Simulation summary

Within r²SCAN+rVV10, LiCdAlF6 (P-6c2, no. 188) is found to have a bulk modulus B_0 of 90 GPa. CsSc2ZrSbTe3 (R3m, no. 160) was studied in DFT (r2SCAN), where its total magnetic moment per atom equals 0.0 μB/atom. Within r²SCAN+rVV10, against HSE06's band edges, a H interstitial defect (H_i) in AlNbS2I5 (C2/m, no. 12) is found to have a formation energy of H_i⁺ at the VBM relative to H2 gas of 1.09 eV. The (100) surface of Ti4(CN2)N4 (Immm) was studied in DFT (r2SCAN), where its work function Φ equals 3.8 eV. Within DFT (r2SCAN), InN (Pnnm) is found to have a G of 53 GPa and an elastic modulus (E) of 142 GPa. Within DFT (r2SCAN), Pd3AsS5 (P212121, no. 19) is found to have a bulk modulus B_0 of 64 GPa. W2Si3 (I4/mmm) was studied in DFT (r2SCAN), where its mean atomic volume equals 14 Å^3/atom. CsAcTe2 (R-3m, no. 166) was studied in hybrid DFT (HSE06), where its calculated band gap equals 2.5 eV. Na2Cd2S3 (R-3m) was studied in HSE06+D3, where its enthalpy of formation equals -0.9 eV atom⁻¹. Within hybrid DFT (HSE06), Ba3AlO3NHF (Cmce) is found to have a calculated band gap of 4.8 eV. Within r²SCAN+rVV10, InPa2O6(0001) surface (P-3m1, no. 164) is found to have a surface formation energy of 0.2 J/m². SrCaNCl (P21/m, no. 11) was studied in hybrid DFT (HSE06), where its calculated E_g (direct) equals 3.15 eV. Within DFT (r2SCAN), Hf5Ta2C6O2 (R-3m, no. 166) is found to have a total magnetic moment per atom of 0.0 μB/atom. Ir5Si4(001) surface (P-1, no. 2) was studied in DFT (r2SCAN), where its work function Φ equals 4.9 eV. Within r²SCAN+U+rVV10, vanadium dioxide fluoride (C2/c, no. 15) is found to have a mean atomic volume of 12 Å^3/atom. Within hybrid DFT (HSE06), CoGaAl2O6 (Pc) is found to have a calculated band gap of 4.0 eV.